First-principles data

Task: estimate the r2SCAN meta-GGA result for Sr₄Mg₄GaSiSn₂ (Pm, No. 6) (remark: doubtful).
Answer: energy of mixing ΔE_mix (reference states: Sr₂Mg₂SiSn and Sr₂Mg₂GaSn, both in space group P21/m) -1.597 meV atom⁻¹